{"compound": "Zr2Ti2Pt3Si5", "space_group": "C2", "method": "r2SCAN", "volume [Å³ per atom]": 16.2}
{"compound": "lead metastannate", "space_group": "#221", "system": "P = 5 GPa", "method": "r2SCAN", "remark": "doubtful", "hole mass (harmonic mean over directions) [m_e]": 1.370}
{"compound": "MgCdSn₂O₆", "space_group": "#31", "system": "+0.75% equibiaxial strain in (001)", "method": "PBEsol", "lattice constant a [Å]": 7.889, "lattice constant b [Å]": 5.567, "lattice constant c [Å]": 5.337, "density [g/cm³]": 6.662, "mean distance to the nearest neighbour [Å]": 2.089, "shortest distance from O to its first shell of neighbours [Å]": 2.053}
{"compound": "BaSrHf2O6", "space_group": "P4/mmm", "method": "PBE", "mean electron effective mass [electron masses]": 0.49}